the reaction HCOOH* → HCOO* + H* on Rh(111) precovered with 1.3 (Cp) per nm², 1.57 nm² cell; optB88-vdW//rev-vdW-DF2 (remark: the same calculation in rev-vdW-DF2 missed its lab check on clean surfaces' barriers; any barrier to entering the layer is left out); apparent activation barrier, referenced to the gas-phase reactant -0.49 eV
dissociation of adsorbed Co(CO)$_{4}$ into adsorbed Co(CO)$_{3}$ and CO on mixed Co/Si-terminated CoSi(100) precovered with 20.5 cobalt atoms per nm², 1.17 nm² cell; RPBE//rev-vdW-DF2; apparent activation barrier, referenced to the gas-phase reactant -2.20 eV
the reaction H2O* → OH* + H* on Si-terminated Mo3Si(110) precovered with 17.7 O per nm², 1.35 nm² cell; r²SCAN+rVV10//rev-vdW-DF2 (remark: the same calculation in rev-vdW-DF2 missed its lab check on clean surfaces' barriers; the layer has a lower arrangement that the search missed; the barrier may be far too high, as the path may not begin at the reactant's lowest pose; the surface itself rearranges; counts from the reactant's rearranged layer; the top may be too high, as its layer is in a higher form than the reactant's; may include a further rebuilding of the surface; only an estimate, as no saddle converged); apparent activation barrier, referenced to the gas-phase reactant 0.95 eV; ΔΔE_TS (covered − clean, each vs. gas phase) 0.63 eV
the reaction Mo(PhEt)2* → Mo(PhEt)* + PhEt* on Mo(321) precovered with 7.8 H per nm², 1.67 nm² cell, PhEt: ethylbenzene; optB88-vdW//rev-vdW-DF2 (remark: the same calculation in rev-vdW-DF2 missed its lab check on clean surfaces' barriers; any barrier to entering the layer is left out; DFT didn't follow the whole path); apparent activation barrier, referenced to the gas-phase reactant -4.26 eV
surface reaction SiH$_{2}$I$_{2}$* → SiH$_{2}$I* + I* over IrSi(011), Si-terminated, axes b < a < c, with a preadsorbed Cl density of 8.9 per nm², 1.57 nm² cell; RPBE//rev-vdW-DF2 (remark: any barrier to entering the layer is left out; DFT didn't follow the whole path); apparent activation barrier, referenced to the gas-phase reactant 2.44 eV
reaction Pt(CH3)2(CO)2* → Pt(CH3)2(CO)* + CO* on Si-terminated PtSi(011) (axes b < a < c) precovered with 5.7 Cl per nm², 1.58 nm² cell; RPBE//rev-vdW-DF2; apparent activation barrier, referenced to the gas-phase reactant 1.90 eV
reaction chd* → cyclo[CH2CHCHCHCHCH]* + H* on Ir(111) precovered with 1.9 (EtCp) per nm², 1.61 nm² cell, chd: 1,3-cyclohexadiene; rev-vdW-DF2 (remark: this method missed its lab check on clean surfaces' barriers; any barrier to entering the layer is left out); apparent activation barrier, referenced to the gas-phase reactant -1.63 eV
reaction Ti(N(CH3)2)3(Cp)* → Ti(cyclo[CCHCHCHCH])(N(CH3)2)3* + H* on Si-terminated C54-TiSi2(111) precovered with 13.2 H per nm², 1.82 nm² cell; RPBE//rev-vdW-DF2 (remark: the layer has a lower arrangement that the search missed; the surface itself rearranges; counts from the reactant's rearranged layer; the top may be too high, as its layer is in a higher form than the reactant's; the search may have missed a lower arrangement of the layer; may include a further rebuilding of the surface); apparent activation barrier, referenced to the gas-phase reactant 2.92 eV